Simulation summary

Calculations on In3CuSe5 (P1) (temperature: 300, carriers: electrons, doping: 19) with phonons at Γ and the response to a field (r²SCAN+rVV10) yield a static relative permittivity supplied to AMSET of 11.8 and a ħω_po of 22 meV.